Task: estimate the transition-state theory with Eckart tunneling on ωB97M-V//ωB97X-D3(BJ) result for the gas-phase silylation Ir(acac)3 + SiH4 → Ir(SiH3)(acac)2 + Hacac (Hacac: acetylacetone (enol), acac: acetylacetonate) (remark: not checked against measurements; part of the path wasn't followed, so the barrier may be higher).
Answer: common logarithm of the limiting high-pressure reaction probability per collision at 100 °C -15.9, common logarithm of the limiting high-pressure reaction probability per collision at 200 °C -13.2, common logarithm of the limiting high-pressure reaction probability per collision at 300 °C -11.5 and common logarithm of the limiting high-pressure reaction probability per collision at 400 °C -10.2

Q: What does DD-PBE0 on HSE06 geometries give for a nitrogen–fluorine defect pair (N_{O}–F_{i}) in monoclinic ZrO2 (charge -1, spin 1/2, on the O site with 3 Zr at a mean 2.09 Å, about C1 symmetry, nucleus: O with 3 Zr at 2.05 to 2.11 Å, 2.45 Å from the atom with the most spin) (remark: this charge is never the stable one)?
A: The ¹⁷O hyperfine coupling (Axx + Ayy + Azz)/3 is -29.8 MHz, the electron–nuclear dipolar coupling constant T for ¹⁷O (A∥ = A_iso + 2T) is -12.0 MHz and the ∫(ρ↑ − ρ↓) dV over the atom's Voronoi cell is 0.070 electrons.

Task: estimate the r2SCAN result for interstitial S at the perfect 60° dislocation in Si in Fd-3m (Burgers vector 1/2⟨110⟩, line along ⟨110⟩, glide plane (111), core structure: glide set, with a 5/7 ring and its core atoms paired along the line, one defect per 15.4 Å of line) (remark: this method missed its lab check).
Answer: defect–dislocation interaction energy, attraction counted as positive, Fermi energy 0.21 eV above the valence band edge 2.73 eV and defect–dislocation interaction energy, attraction counted as positive, Fermi energy 0.34 eV above the valence band edge 2.73 eV

Q: What does ωB97M-V/SMD//B3LYP-D4 give for the fourth transition state in the aqueous oxidation of the Al-As bond of AlCl2(H2O)-AsH2 (a cluster model of AlAs) by H2O2 (3 further explicit waters, etchant at 1 mol/L, multistep oxidation; at this point: As-O forms, Al-As breaks and O-O breaks) (remark: probably too high, as this functional overestimates saddles with a long O-O bond)?
A: The Wiberg bond index of the Al–As bond to the leaving group is 0.20, the IAO atomic charge at the Al centre is 1.13 e and the intrinsic atomic orbital (IAO) charge of the departing arsenic is 0.41 e.

Q: What does HSE06 give for a magnesium–tin defect pair (Mg_{C}–Sn_{C}) in diamond (C) (charge +1, spin 1/2, about Cs symmetry, nucleus: Mg with 9 C at 1.83 to 2.07 Å and 1 Sn at 2.26 Å, part of the defect, 3.71 Å from the atom with the most spin) (remark: the isotropic part lacks core polarization)?
A: The ²⁵Mg Fermi contact term a_iso is 1.77 MHz and the ²⁵Mg axial hyperfine parameter b (A∥ = a + 2b) is -1.32 MHz.

Q: What does LAK on r²SCAN geometries give for an O atom (bonded to 3 In; 2.54 Å from the defect) at an O vacancy (charge +2; the missing O was bonded to 2 In and 2 Ga; nearest metals Ga at 2.3 Å, In at 2.3 Å, Ga at 2.4 Å, In at 2.6 Å and Ga at 3.4 Å) in amorphous indium gallium oxide with an atomic In:Ga ratio of 3:1 (remark: such values missed their lab check; a learned potential made the glass; includes a lasting rearrangement of the glass)?
A: The ¹⁷O quadrupolar coupling constant C_Q is 4.26 MHz.

Task: estimate the transition-state theory with Eckart tunneling on ωB97M-V//ωB97X-D3(BJ) result for the gas-phase abstraction Ru(Me-amd)2(CO)2 + CH3 → Ru(CH3NC(CH3)NCH2)(Me-amd)(CO)2 + CH4 (Me-amd: N,N'-dimethylacetamidinate) (remark: not checked against measurements).
Answer: common logarithm of the limiting high-pressure reaction probability per collision at 100 °C -8.2, common logarithm of the limiting high-pressure reaction probability per collision at 200 °C -7.5, common logarithm of the limiting high-pressure reaction probability per collision at 300 °C -6.9 and common logarithm of the limiting high-pressure reaction probability per collision at 400 °C -6.5

Task: estimate the r²SCAN on r²SCAN+rVV10 geometries result for a surface Hf atom (bonded to 6 O, and to F of the adsorbate; 1.1 Å below the adsorbate-free surface's top heavy atom) beside reacted MoF6 (split into F4Mo (on Hf and O) and 2 × F (on Hf)) on bare monoclinic HfO2(001) (coverage 0.95 per nm²) (remark: the surface is metastable, as it has a lower form; other products may be lower).
Answer: ground-state Bader charge of Hf 2.66 e and final-state Bader charge of Hf, including the core-hole charge 2.82 e

Q: What does HSE06 on r²SCAN geometries give for Si-doped GaP (F-43m, 6.25% of P sites substituted, 1.5×10²¹ cm⁻³) (periodically repeated neutral dopants, lattice constants fixed at the undoped r2SCAN values, no SOC) (remark: not checked against measurements)?
A: The spectral weight of the unfolded band at the Fermi surface is 70 %, the site-projected band weight on Si (Fermi surface) is 10 % and the projected weight of the undoped band on the atom to be replaced, at the Fermi surface is 4.5 %.

Task: estimate the r²SCAN molecular dynamics result for the recoil ejection of Si from the surface of a-SiO2 (free OH areal density 1.4 nm⁻²) (one trajectory with 23.43 eV imparted along the outward normal to Si lying 1.27 Å below the uppermost atom and held to the surface by 4 Si-O bonds, 1.45 nm² surface cell at 0 K) (remark: a learned potential made the glass).
Answer: magnetisation integrated within the Si's atomic spheres at t = 4.35 fs 0.00 μ_B, magnetisation integrated within the Si's atomic spheres at t = 9.1 fs 0.29 μ_B, magnetisation integrated within the Si's atomic spheres at t = 13.36 fs 0.22 μ_B, magnetisation integrated within the Si's atomic spheres at t = 19.13 fs 0.01 μ_B, magnetisation integrated within the Si's atomic spheres at t = 25.94 fs 0.04 μ_B and magnetisation integrated within the Si's atomic spheres at t = 32.88 fs 0.19 μ_B

Q: What does harmonic transition-state theory on RPBE//rev-vdW-DF2 give for the Co(CO)4* → Co(CO)3* + CO* step on a mixed Co/Si-terminated CoSi(100) slab carrying 12.8 co-adsorbed H per nm² (A = 1.17 nm²) (remark: may be too fast, as any rise to the separated fragments isn't counted; further bonds break past the saddle)?
A: The decadic logarithm of the reactive sticking coefficient at 300 °C in the absence of blocking by the layer is -11.1.

Q: What does r²SCAN+rVV10 give for an isolated Cu adatom on Zn(0001) (remark: this method missed its lab check on barriers; a lower route may have been missed)?
A: The surface exchange barrier is 0.456 eV.

Task: estimate the PBEsol ΔSCF on r²SCAN+rVV10 geometries result for a C atom (in C12H10Co2O6; bonded to O, C and 2 Co) of reacted dicobalt hexacarbonyl tert-butylacetylene (rearranged) on clean AlN(10-10) (coverage 0.59 × 10¹⁴ cm⁻²) (remark: its lab check passed, but had no case like this; other products may be lower; less sure, as electrons probably drifted into a level that the hole pulls down).
Answer: binding energy Eb of the carbon 1s level with respect to the vacuum level of the surface without adsorbates (calibrated to one measured line) 291.23 eV

Task: estimate the r2SCAN result for the recoil ejection of F from the surface of initially clean Al(110) surface with F at a coverage of 26.7 × 10¹⁴ cm⁻² (outermost surface F, 2-fold coordinated to Al, kicked straight out along the normal, lateral cell area 0.90 nm², 0 K) (remark: this method missed its lab check on differences between elements' cohesive energies).
Answer: E_removal (neutral F to infinite separation, unrelaxed) 7.87 eV

Q: What does harmonic transition-state theory on rev-vdW-DF2 give for the reaction CCHCHCC* → CHCC* + CHC* on Cu(111) (remark: this method missed its lab check on barriers)?
A: The log₁₀ of the forward rate constant kf (s⁻¹) at 200 °C is -7.1, the log₁₀ of the forward rate constant kf (s⁻¹) at 300 °C is -3.4, the log₁₀ of the forward rate constant kf (s⁻¹) at 400 °C is -0.9 and the log10 of the reverse reaction rate per site in s⁻¹ at unit coverages and 300 °C is 8.0.

Q: What does r²SCAN+rVV10 give for the reaction Zr* + 4 F* + PMe3(g) → Zr vacancy + ZrF4(PMe3)(g) at a top Zr atom (originally bonded to 6 F; already out on the surface, 6.4 Å from its lattice site) on fluorinated (-111) facet of m-ZrO2 carrying 18.0 F per square nanometre (after surface restructuring, in a cell of 1.33 nm²) (remark: not checked against measurements; the surface has many rebuilt forms, and lower ones may exist; the surface is metastable, as it has a lower form)?
A: The overall reaction energy per removed atom is 1.61 eV.

Task: estimate the DD-PBE0 on HSE06 geometries result for germanium incorporated on the phosphorus sublattice (Ge_{P}) in cubic InP in F-43m (charge 0, spin 1/2, about C1 symmetry, nucleus: In with 3 P at 2.54 to 2.57 Å and 1 Ge at 2.70 Å, 2.7 Å from the atom with the most spin) (remark: sensitive to the k-mesh; the isotropic part lacks core polarization).
Answer: indium-115 isotropic HFC constant 53.6 MHz and anisotropic ¹¹⁵In hyperfine interaction constant b (A∥ = a + 2b) 55.4 MHz

Task: estimate the r2SCAN result for interstitial C next to interstitial O in 4H-SiC in P63mc (net spin 1 μB at charge +1 and 0 μB at charge 0).
Answer: configuration coordinate displacement ΔQ for the +1/0 transition 2.09 amu^½ Å and largest single-atom relaxation between charge states +1 and 0 0.41 Å

Q: What does r²SCAN with semicore states give for an O atom (bonded to 3 Zn at 1.82 to 1.91 Å) in amorphous Ga-Zn oxide (Ga:Zn = 1:5) (defect-free, quenched sample 7) (remark: such values missed their lab check; a learned potential made the glass)?
A: The ¹⁷O quadrupolar coupling constant C_Q is 4.47 MHz.

Task: estimate the harmonic transition-state theory on optB88-vdW//rev-vdW-DF2 result for the reaction Ru(C2H5)(Cp)* → Ru(C2H5)* + (Cp)* on Ru(10-15) (remark: the same calculation in rev-vdW-DF2 missed its lab check on barriers; an adsorbate's ring lies on the surface, and has nearly left its metal).
Answer: log₁₀ of the forward rate constant kf (s⁻¹) at 200 °C 11.0, log₁₀ of the forward rate constant kf (s⁻¹) at 300 °C 11.4 and log₁₀ of the forward rate constant kf (s⁻¹) at 400 °C 11.6

Task: estimate the HSE06-D3(BJ)//r²SCAN+rVV10 result for the reaction AsH3(g) + CH3* → AsH2* + CH4(g) (exchange with a surface group; the molecule's H atom bonds to the surface group's C atom, and the rest of the molecule stays on the surface) at a surface Al atom on otherwise bare AlAs(110) (next to an H-covered As atom, in-plane cell area 1.36 nm²) (remark: not checked against measurements).
Answer: activation energy from the adsorbed state 0.93 eV, transition-state energy relative to the separated reactants -0.17 eV and reverse activation barrier measured from the adsorbed final state 1.04 eV

Q: What does HSE06 on r²SCAN geometries give for an O atom (bonded to 1 In and 3 Zn; 3.53 Å from the defect) at interstitial H (charge +1; as a hydroxyl; nearest metals Zn at 2.4 Å, Zn at 2.5 Å, In at 2.6 Å, Zn at 2.6 Å and Zn at 3.0 Å) in amorphous In-Zn oxide (In:Zn = 2:1) (remark: such values missed their lab check; a learned potential made the glass)?
A: The ¹⁷O quadrupolar coupling constant C_Q is 1.96 MHz.

Task: estimate the TASK result for substitutional Al on an Hf site near the amorphous HfO2/amorphous Al2O3 interface (distance to interface 2 = 2.2 Å, in a-HfO2, O coordination number 6) (remark: one site in one model; a metastable level in HSE06; not converged with the cell's size; the same calculation in HSE06 missed its lab check).
Answer: (0/-1) charge transition level above the VBM of amorphous HfO2 0.72 eV

Q: What does r²SCAN+rVV10 on rev-vdW-DF2 geometries give for an ordered monolayer of the thiol C12H26S (R-SH → RS* + ½ H2, R = dodecyl) on clean RuAl(110) surface (molecules packed at 5.32 per nm², 2 to a cell) (remark: not checked against measurements; r2SCAN+rVV10's magnetism here may be an artefact)?
A: The average reaction energy per adsorbate (uncoated surface and gas as reference, negative = favourable) is -3.05 eV and the surface work function prior to functionalisation is 4.81 eV.

Task: estimate the r²SCAN on HSE06 geometries result for scandium incorporated on the silicon sublattice (Sc_{Si}) in beta-Si3N4 (charge 0, spin 1/2, about Cs symmetry, nucleus: Si with 4 N at 1.71 to 1.74 Å, 1.74 Å from the atom with the most spin, the higher in isotropic coupling's size of 2 such).
Answer: ∫(ρ↑ − ρ↓) dV over the atom's Voronoi cell -0.003 electrons

Task: estimate the HSE06 + one-dimensional multiphonon theory result for gold incorporated on the indium sublattice (Au_{In}) in c-In2O3 (at the In site with 6 O neighbors (average distance 2.18 Å), spin moment 1 μB in the +1 charge state and 0 μB in the 0 charge state, with the 0 charge state in a metastable structure) (remark: one charge is never the lowest (negative U); the host also self-traps holes; such values missed their lab check badly, and real capture can be far faster).
Answer: direct multiphonon hole capture cross-section at 300 K, charge state 0 2.8e-16 cm², direct multiphonon hole capture cross-section at 150 K, charge state 0 1.9e-16 cm², direct multiphonon hole capture cross-section at 450 K, charge state 0 3.7e-16 cm², Cp (300 K, direct multiphonon capture, defect charge q = 0 before capture) 1.4e-09 cm³/s and apparent activation energy Eσ for hole capture at charge 0, from the cross-section near 300 K 0.02 eV

Q: What does r2SCAN give for a Ga atom (bonded to 5 O; 3.56 Å from the defect) at an O vacancy holding one H (charge +1; as H on metal; the missing O was bonded to 1 In and 2 Ga; nearest metals Ga at 2.1 Å, In at 2.5 Å, Ga at 2.6 Å, Ga at 3.2 Å and Ga at 3.4 Å) in amorphous indium gallium zinc oxide with an atomic ratio of In:Ga:Zn = 1:4:1 (remark: such values missed their lab check; a learned potential made the glass)?
A: The ⁷¹Ga quadrupolar coupling constant C_Q is 13.6 MHz and the asymmetry parameter η of the electric field gradient tensor is 0.78.

Task: estimate the PBEsol ΔSCF on HSE06 geometries result for a Si atom (bonded to 2 O at 1.60 to 1.62 Å, 1 Cl at 2.03 Å and 1 Si at 2.32 Å; bonded to the added Cl; 1.3 Å into the amorphous SiO2 from the interface) at a Si dangling bond (backed by two O and one Si) with added Cl (charge 0; 1.8 Å into the amorphous SiO2 from the interface) in a stack of SiO2 on Si0.75Ge0.25(110) strained to Si (remark: atoms' shifts narrowly missed their lab check; one small model of the interface; the frozen core made Si's shifts 12% too large in test molecules; includes this model's interface dipole).
Answer: Si 2p core-level shift relative to the mean binding energy inside defect-free Si0.75Ge0.25 2.29 eV, Si 2p initial-state shift with respect to the average binding energy in the interior of the Si0.75Ge0.25 without the defect 1.12 eV and core-hole relaxation part of the Si 2p chemical shift with respect to the mean line inside the defect-free Si0.75Ge0.25 1.17 eV

Task: estimate the PW6B95-D3(BJ)//ωB97X-D3(BJ) result for the gas-phase reaction Hf(MeCp)2(CH3)2 + cyclo[NHSiH2NHSiH2] → Hf(NHSiH2NHSiH2(cyclo[C(CH3)CHCHCHCH]))(MeCp)(CH3)2 (second reactant: a molecular model of a silazane ring of two Si; surface modeled: silicon nitride) (remark: not checked against measurements; the new group bends back onto the metal, which a surface may not allow; a structure keeps a stray imaginary mode).
Answer: molar reaction enthalpy ΔrH at T = 298 K 26.8 kJ mol⁻¹

Q: What does DD-r²SCAN give for a titanium vacancy (V_{Ti}) in antiferrodistortive SrTiO3 (spin-polarized, total moment 0 μB at charge state -2 and 1 μB at charge state -3, not the lowest-energy structure but a metastable one at charge state -2) (remark: one charge is never the lowest (negative U); depends on the cell's size; may include a distortion of the host itself)?
A: The (-2/-3) charge transition level above the VBM is 1.49 eV and the (-2/-3) charge transition level below the CBM is 2.26 eV.

Task: estimate the RPBE result for a near-interface Si dangling bond backed by three C, SiO2 on 4H-SiC(11-20) (0.8 Å into the 4H-SiC from interface 1, total charge 0, reaction: Si-H + H2O → Si-OH + H2) (remark: one path at one site in one model; more than one step, with one saddle converged; not checked against measurements).
Answer: ΔETS relative to a lone neutral passivated DB and H2O gas 2.06 eV

Task: estimate the r2SCAN result for an extra Rh atom in organosilicate glass (SiCOH) with one methyl group to three Si (mean over cells' lowest sites) (remark: not checked against measurements; the glass is a bond-switching model).
Answer: (+2/+1) charge transition level above the VBM 0.46 eV, (+1/0) charge transition level above the VBM 2.55 eV and (0/-1) charge transition level above the VBM 4.72 eV